{"formula": "La2Y2Ge2O", "sg": "I4/mmm, No. 139", "case": "(100) slab, 6.8 Å film", "xc": "PBEsol", "surface energy [J m-2]": 1.17}
{"formula": "Ca2Pd2Bi", "sg": "C2/c, No. 15", "case": "(010) slab, 11.3 Å film", "xc": "r2SCAN", "surface energy [J m-2]": 0.77}
{"formula": "SrRhO6I", "sg": "P312, No. 149", "xc": "r2SCAN", "electron band mass [m0]": 0.95}
{"formula": "Sr3MgAl8", "sg": "R3m", "case": "neutral Sr-on-Mg antisite, 48-atom cell, from the pure elements", "xc": "r2SCAN", "defect formation energy [eV]": -1.15}
{"formula": "Ti2VO5", "sg": "C2/c", "case": "neutral O interstitial, 32-atom cell", "xc": "r2SCAN", "remark": "doubtful", "total spin magnetic moment of the cell [μB]": 8}
{"formula": "ordered Sc2Te1.5Se1.5", "sg": "C2, No. 5", "xc": "HSE06", "excess enthalpy over a mechanical mixture of R-3c Sc2Te3 and R-3c Sc2Se3 [meV atom⁻¹]": 36.80}
{"formula": "Ba3Nb2S7", "sg": "I4/mmm, No. 139", "case": "neutral vacant barium site (VBa) (12-fold site), 24-atom cell", "xc": "r2SCAN", "remark": "doubtful: the average over energy may be far from the value at the Fermi level itself, and can even change the other way", "density of electronic states g(E) within roughly 0.4 eV on either side of the Fermi level [states/eV per atom]": 0.236}
{"formula": "Tl2PdCuF6", "sg": "I4/mmm, No. 139", "case": "neutral vacant fluorine site (VF), 30-atom cell", "xc": "r2SCAN", "density of electronic states g(E) within roughly 0.4 eV on either side of the Fermi level [states/eV per atom]": 0.274}
{"formula": "ordered Cd0.4Hg0.4Zn0.2Se", "sg": "I-4m2, No. 119", "case": "(100) slab, 6.4 Å film", "xc": "HISS", "E_vac − E_VBM [eV]": 6.01}
{"formula": "HfTa3Si2", "sg": "Fmm2, No. 42", "case": "neutral vacant tantalum site (VTa) (next to 3 Hf, 4 Si and 8 Ta), 36-atom cell, from the pure elements", "xc": "PET-MAD-S 1.6 (machine-learned potential)", "defect formation energy [eV]": 2.57}
{"formula": "Y6In2C", "sg": "Fm-3m", "case": "P substituting for C, 1 in 4", "xc": "LDA", "remark": "doubtful: it includes the strain energy of another functional's geometry", "energy of substitution [eV]": -0.76}
{"formula": "MgLa3Al", "case": "(001) film, about 11 Å thick ({110} on the underlying tetragonal axes)", "xc": "r2SCAN", "density of electronic states g(E) within roughly 0.2 eV on either side of the Fermi level [states/eV per atom]": 0.918}
{"formula": "MgInAlSe4", "sg": "I-4, No. 82", "xc": "PBEsol", "calculated largest energy gap near the Fermi level [eV]": 1.828, "calculated energy gap between occupied and unoccupied states [eV]": 1.828}
{"formula": "CaY2Cu", "sg": "P4/mmm, No. 123", "case": "substitutional gold on the copper site (AuCu), 1 in 8", "xc": "HSE06", "density of electronic states g(E) within roughly 0.4 eV on either side of the Fermi level [states/eV per atom]": 0.746}
{"formula": "MoPt6Pd", "sg": "P4/mmm, No. 123", "xc": "HSE06", "calculated band gap Eg [eV]": 0.00}
{"formula": "Hf2TiNbN4", "sg": "I-4m2, No. 119", "case": "(100) slab, 11.0 Å film", "xc": "PBEsol", "density of electronic states g(E) within roughly 0.2 eV on either side of the Fermi level [states/eV per atom]": 0.387}
{"formula": "CrAl8", "sg": "I4/mmm, No. 139", "case": "(001) slab, 7.8 Å film", "xc": "PBEsol", "magnetization M [μ_B/atom]": 0.32}
{"formula": "Ir2Rh", "sg": "P4/mmm, No. 123", "case": "neutral vacant iridium site (VIr) (next to 12 Ir), 54-atom cell", "xc": "PBEsol", "density of electronic states g(E) within roughly 0.4 eV on either side of the Fermi level [states/eV per atom]": 1.075}
{"formula": "La2RhSn4", "sg": "Amm2, No. 38", "case": "(110) slab, 8.1 Å film", "xc": "r²SCAN+SOC", "remark": "doubtful: it includes the strain energy of another functional's geometry", "surface energy [J m-2]": 0.97}
{"formula": "LaPdAlGaGe", "sg": "C2, No. 5", "xc": "r2SCAN", "density of electronic states g(E) within roughly 0.4 eV on either side of the Fermi level [states/eV per atom]": 0.252, "excess enthalpy over a mechanical mixture of Imm2 LaPdGa2Ge and Imm2 LaPdAl2Ge [meV atom⁻¹]": 14.14}
{"formula": "CaAl3Ge", "sg": "P1, No. 1", "xc": "optB88-vdW", "density of electronic states g(E) within roughly 0.4 eV on either side of the Fermi level [states/eV per atom]": 0.408}
{"formula": "YRh3P", "sg": "I4mm, No. 107", "case": "(100) slab, 3.9 Å film", "xc": "r²SCAN+SOC", "calculated band gap Eg [eV]": 0.00}
{"formula": "TiCuSn4", "sg": "P4/mcc, No. 124", "xc": "r2SCAN", "calculated band gap Eg [eV]": 0.00}
{"formula": "Ti3Pd2PtIn3", "sg": "P-62m, No. 189", "xc": "AM05", "remark": "doubtful: it includes the strain energy of another functional's geometry", "E_f [eV/atom]": -0.47}